Calculated properties

orthorhombic SrLi$_2$Pd (Cmcm) | MACE-MPA-0 (machine-learned potential) (remark: without LO-TO splitting) | ω$_{max}$(Γ): 334 1/cm